DFT results

crystal  space group  theory  calculated band gap [eV]
BiGaS₃  #11  PBE0  2.88